## Sn5HgSe6 (No. 12)
PET-MAD-S 1.6 (machine-learned potential) results
heat of formation: -0.37 eV atom⁻¹